DFT results

crystal & space group & case & method & result \\
\hline
tetragonal Ag1 Fe2 Mg3 & P4/mmm & - & HSE03 & density of states within about 0.2 eV of the Fermi level 0.388 states/eV per atom; spin polarisation near the Fermi level -33.77 %; largest spin moment on one atom 3.285 μB \\
Rh3Li2 & R-3m & - & optB86b-vdW & density of states within about 0.2 eV of the Fermi level 0.959 states/eV per atom \\
orthorhombic C1 Hf3 N2 Nb1 & Imm2 & ε_[001] = -0.5%, uniaxial & optB88-vdW & density of states within about 0.2 eV of the Fermi level 0.456 states/eV per atom \\
trigonal Fe5 Ge1 & P-3m1 & moments aligned ferromagnetically & LDA+SOC & density of states within about 0.2 eV of the Fermi level 0.892 states/eV per atom; largest spin moment on one atom 2.303 μB; largest orbital moment on one atom, in size 0.048 μB \\